{"formula": "Bi(NMe2)3 adsorbed on bare Cu(111)", "case": "molecular adsorption, coverage 0.67 nm⁻²", "xc": "vdW-DF2", "remark": "partly dissociated, with a bond stretched by over 18%; at best metastable, as a reacted form is lower in r2SCAN+rVV10", "shortest bond length between an Bi atom of the adsorbate and an Cu atom of the surface [angstrom]": 2.83}